r²SCAN+D3(BJ) run on TaOI3 (C2/m, no. 12) finished: average distance from Ta to its 2 nearest neighbors = 1.935 Å